Computed values

1. TcY8Si7O28 [Cm]: revTPSS density 4.09 g/cm³
2. HfLaSbO6 [P312]: r2SCAN density 6.84 g/cm³, energy above competing phases 37 meV/atom, cohesive energy 6.27 eV/atom